Computed values

Calculations on the Au-In-Al compound Au2InAl (P2_1/m) with r2SCAN yield a wavelength of the reflectance dip of 520 nm and a reflectivity at the dip wavelength of 71 %.
Calculations on the La-Zn-Ga compound La6ZnGa (I4/mmm) with r2SCAN yield a d ln μ/d ln V of the magnetic moment μ of 1.24 and a bulk modulus −V(∂P/∂V) of 34.0 GPa.
Calculations on the manganese niobium vanadium oxide Mn2NbV3O12 (P1) with r²SCAN+U yield a hole effective mass m_h* at 17° from [100] of 1.7 m_0 and an effective mass of holes at 19° to the ab-plane normal of 11 m_0.
Calculations on CsNaPtF6 (P312) with r2SCAN yield an energy separation between the two highest valence bands of 0.00 eV.
With r2SCAN, we obtain for the V-Co-Ni compound V6CoNi (Pm-3) an E_form of -0.16 eV atom⁻¹.
With r2SCAN, we obtain for the Ta-Mn-Ga compound Ta3Mn4Ga (P4/mmm) a 450 nm reflectance of 53 %, a 550 nm reflectance of 56 %, a 633 nm reflectance of 56 % and a 650 nm reflectance of 57 %.
Calculations on Pt2BrCl (R3m) with r²SCAN+rVV10 yield an energy separation between the two highest valence bands of 0.73 eV.
Calculations on Bi2Cr3O8 (P63mc) with r²SCAN+U yield a magnetization M of 0.62 μB/atom.
With r²SCAN+rVV10 shifted to the HSE06 gap, we obtain for the cesium magnesium indium arsenide CsMgInAs2 (C2/m) a refractive index in the long-wavelength limit of 2.75, an electronic contribution to the dielectric constant of 7.55, a n(589 nm) of 3.05, a long-wavelength birefringence of 0.238, a Δn(589 nm) of 0.279 and a direct absorption onset at α = 1 μm⁻¹ of 1.45 eV.
With r2SCAN, we obtain for Ir5Mg2B2P (P4/mbm) an interband imaginary permittivity ε″ at 0.5 eV of 24, an interband imaginary permittivity ε″ at 0.75 eV of 26, an interband imaginary permittivity ε″ at 1 eV of 22, an interband imaginary permittivity ε″ at 1.25 eV of 16, an interband imaginary permittivity ε″ at 1.5 eV of 15 and an interband imaginary permittivity ε″ at 2 eV of 16.
With r2SCAN, we obtain for the La-Zn-Al compound LaZnAl (Pnma) a volume per atom of 23.0 Å^3/atom.
Calculations on PdH2S4O14 (P2_1/c) with r²SCAN+rVV10 yield a m_h* (∥ c) of 2.0 m_0 and a m_h* along b of 3.9 m_0.
Calculations on Y6SiAs2Te3 (C2/m) with r²SCAN+rVV10 yield a volume per atom of 26.8 Å^3/atom.
With r²SCAN+U, we obtain for Zn2CuTeO6 (P2_1/c) a maximum spin moment within an atomic sphere of 0.70 μ_B and an energy of the lowest competing magnetic order relative to the lowest altermagnetic order of -3.0 meV per magnetic atom.
With r2SCAN, we obtain for RaNpO3 (Imma) a magnetization M of 0.00 μB/atom.
With r2SCAN, we obtain for Ag2K2TeO6 (C2/m) a density of states effective mass for electrons of 12 m_0, an effective density of states at the conduction band edge at room temperature of 1e+21 cm^-3, a separation between the lowest conduction band and the next one of the same spin of 0.05 eV, an effective mass of holes of 7.0 m_0, a valence band DOS mass of 12 m_0 and an effective density of states in the valence band at room temperature of 1e+21 cm^-3.
Calculations on Nb2Ru3Ga (Cmmm) with r2SCAN yield a lightness (L*) of 80, a color coordinate a* of -3, a colour coordinate b* of -3 and a metric chroma C*_ab of 4.
With HSE06, we obtain for Cs4HClF2 (P2/m) a theoretical min. direct gap of 4.48 eV and a theoretical band gap including spin-orbit coupling of 4.37 eV.
Calculations on Rb2BaSe2O6 (R-3m) with r²SCAN+rVV10 yield a volume per atom of 26.8 Å^3/atom.
With r2SCAN, we obtain for the Ti-Bi compound Ti13Bi3 (Amm2) a plasma frequency of 1.47 eV, an rms Fermi velocity ⟨v_F²⟩^(1/2) of 1.68 ×10⁵ m/s, a ρ_0λ product of 42.0 ×10⁻¹⁶ Ω m², a lowest Drude plasma frequency of 1.31 eV, a plasma frequency along the direction where it is highest of 1.68 eV and a ρ × λ (best axis) of 32.9 ×10⁻¹⁶ Ω m².
With r2SCAN, we obtain for the thorium osmium hydride ThOsH6 (R-3m) a formation energy relative to the convex hull of 0.0 meV/atom, a cohesive energy per atom of 3.97 eV atom⁻¹, a mass density of 10.25 g/cm³ and a formation energy with SOC of -0.463 eV atom⁻¹.
With r2SCAN, we obtain for the radium niobium fluoride RaNb2F11 (Ibam) an orbital-resolved DOS at E_F for Ra 6d (eV⁻¹ per Ra atom) of 0.007, an orbital-resolved DOS at E_F for Nb 4d (eV⁻¹ per Nb atom) of 0.47 and an orbital-resolved DOS at E_F for F 2p (eV⁻¹ per F atom) of 0.025.
Calculations on HfTl2I4Cl2 (C2/m) with HSE06 yield a theoretical min. direct gap of 2.92 eV, a theoretical band gap including spin-orbit coupling of 2.83 eV and a theoretical spin-orbit-corrected direct band-gap energy of 2.83 eV.
With r2SCAN, we obtain for the palladium gallium telluride Pd7GaTe2 (I4/mmm) a n(Pd 4d) per atom summed over filled states of 9.3, an occupied Pd 4d band centre relative to E_F of -3.13 eV, a n(Ga 4s) per atom summed over filled states of 1.2, an occupied Ga 4s band centre relative to E_F of -6.93 eV, a n(Ga 4p) per atom summed over filled states of 2.0 and an occupied Ga 4p band centre relative to E_F of -4.15 eV.
Calculations on Sc6CP2S3 (C2/m) with r2SCAN yield an unscreened plasma energy of the conduction electrons of 3.96 eV, a smallest eigenvalue of the unscreened plasma frequency tensor of 3.53 eV, a position of the lowest plasmon resonance of 1.41 eV, a transparency bandwidth above the plasmon resonance of 0.00 eV, a total solar absorptance of an opaque surface of 61 % and a daylight transmission at 10 nm thickness of 50 %.
Calculations on the La-Au-Zn compound LaAu2Zn6 (P4/mmm) with r2SCAN yield a n(La 5d) per atom summed over filled states of 2.4, an occupied La 5d band centre relative to E_F of -2.52 eV, a n(La 4f) per atom summed over filled states of 0.2, an occupied La 4f band centre relative to E_F of -2.03 eV, a n(Au 5d) per atom summed over filled states of 9.7 and an occupied Au 5d band centre relative to E_F of -5.11 eV.
Calculations on the barium gallium arsenide Ba4GaAs4 (P4_2/nmc) with r²SCAN+rVV10 yield a shear modulus of 17.7 GPa, a Young's modulus of 46.4 GPa, a Poisson coefficient of 0.31, a mass density of 5.08 g/cm³, a bulk modulus −V(∂P/∂V) of 40.0 GPa and a universal elastic anisotropy (A_U) of 0.68.
With r²SCAN+U+rVV10, we obtain for the cesium yttrium vanadium bromide CsYVBr6 (P312) an electron effective mass in the ab plane of 6.0 m_0 and an electron effective mass along c of 16 m_0.
Calculations on Cu2InSn (Amm2) with r2SCAN yield an electronic DOS at the Fermi energy of 0.30 per eV per atom.
Calculations on NiP2O6 (nickel metaphosphate) (C2/c) with r²SCAN+U yield a compression modulus of 100 GPa.
With r²SCAN+rVV10, we obtain for K2GeSe3 (P-1) a Pugh ratio (K/G) of 2.10, a longitudinal wave velocity of 2.90 km s⁻¹, a transverse sound velocity of 1.57 km s⁻¹, an average speed of sound of 1.75 km s⁻¹, a Debye characteristic temperature of 166 K and a κ_min of 0.34 W/(m·K).
Calculations on LaNbO4 (lanthanum niobate) (P2/c) with r2SCAN yield a n(La 5d) per atom summed over filled states of 1.1, an occupied La 5d band center relative to the valence band maximum of -2.66 eV, a n(La 4f) per atom summed over filled states of 0.2, an occupied La 4f band center relative to the valence band maximum of -1.67 eV, a n(Nb 4d) per atom summed over filled states of 2.5 and an occupied Nb 4d band center relative to the valence band maximum of -3.31 eV.